First-principles data

BeCO<sub>3</sub> (beryllium carbonate) (I-4, no. 82), start: r²SCAN by GW (G₀W₀@r2SCAN) => calculated VBM–CBM gap 10.0 eV
Ca2Hf3Ta2O13 (P-1) by DFT-r2SCAN => calculated VBM–CBM gap 3.9 eV
Ba2BiInSe5 (Cmc21) by r2SCAN+rVV10 => calculated VBM–CBM gap 1.4 eV [measured: band gap = 1.4 eV]
CaF<sub>5</sub>Li<sub>3</sub> (Cmcm, no. 63) by DFT-r2SCAN => calculated VBM–CBM gap 8.5 eV
BiRb<sub>2</sub>S<sub>4</sub>Y (P2/c, no. 13) by DFT-HSE06 => calculated VBM–CBM gap 3.1 eV
Au<sub>2</sub>CsSb (P4/nmm, no. 129) by r2SCAN+rVV10 => calculated VBM–CBM gap 0.7 eV
O<sub>3</sub>SbTl (I4<sub>1</sub>32, no. 214) by DFT-HSE06 => calculated VBM–CBM gap 3.0 eV
CuS (copper(II) sulfide) (R-3m, no. 166) by DFT-r2SCAN => calculated VBM–CBM gap 0.0 eV
WOCl<sub>4</sub> (tungsten oxytetrachloride) (I4, no. 79) by GW (G₀W₀@r2SCAN) => calculated VBM–CBM gap 3.6 eV
Mg<sub>2</sub>N<sub>3</sub>V (Cmc2<sub>1</sub>, no. 36), start: r²SCAN by GW (G₀W₀@r2SCAN) => calculated VBM–CBM gap 3.3 eV
RbNa2AuO2 (Pnnm) by r2SCANh => calculated VBM–CBM gap 3.3 eV
ordered Cs<sub>0.5</sub>Li<sub>0.5</sub>LuSe<sub>2</sub> (R-3m, no. 166) by an optimally tuned hybrid with spin-orbit coupling => calculated VBM–CBM gap 2.9 eV
GaLiO<sub>4</sub>Zn<sub>2</sub> (Cmcm, no. 63) by DFT-r2SCAN => calculated VBM–CBM gap 2.5 eV
AgCdCsTe<sub>2</sub> (I-4m2, no. 119) by DFT-HSE06 => calculated VBM–CBM gap 1.9 eV
P<sub>2</sub>TeTh<sub>2</sub> (P-3m1, no. 164) by DFT-HSE06 => calculated VBM–CBM gap 1.0 eV
KPdRb (P6<sub>3</sub>/mmc, no. 194) by DFT-r2SCAN => calculated VBM–CBM gap 0.8 eV